{"formula": "KRb2At3", "sg": "P-3m1, No. 164", "xc": "DD-r2SCANH", "theoretical E_gap [eV]": 5.36}
{"formula": "Zn2CuHf", "sg": "F-43m, No. 216", "xc": "TM", "theoretical E_gap [eV]": 0.00}